DFT results

ordered Sc0.5Al0.5N (space group P4/mmm) | GGA-PBEsol (remark: doubtful) | static dielectric constant κ 67.1